LaThAg₄ in P6/mmm, superlattice with a 1 + 1 repeat; GGA-PBEsol; elastic constant C33: 73.77 GPa; elastic constant C44: 27.77 GPa; Poisson's ratio (Hill average): 0.333; longitudinal speed of sound in a polycrystal: 3.367 km/s; transverse speed of sound in a polycrystal: 1.684 km/s; elastic Debye temperature: 198.9 K
CaSnF2I2 in P4mm; DFT-LDA; elastic constant C33: 29.81 GPa; elastic constant C44: 16.35 GPa; highest zone-centre vibration of the computed cell: 304.8 cm⁻¹; Poisson's ratio (Hill average): 0.265
ZrTiSe₂S₂ in P3̄m1, superlattice with a 2 + 2 repeat; PBE+D3(BJ); elastic constant C33: 49.92 GPa; elastic constant C44: 16.18 GPa; Poisson's ratio (Hill average): 0.202
Mo2S2TeSe in R3m, 1 + 1 superlattice; r²SCAN+rVV10; elastic constant C33: 47.66 GPa; elastic constant C44: 15.08 GPa; Poisson's ratio (Hill average): 0.229
TaMoW₆ in R3̄m, superlattice with a 1 + 1 repeat; GGA-PBE; elastic constant C33: 464.2 GPa; elastic constant C44: 147.9 GPa; Poisson's ratio (Hill average): 0.288; longitudinal speed of sound in a polycrystal: 5.191 km/s; transverse speed of sound in a polycrystal: 2.833 km/s; elastic Debye temperature: 371.0 K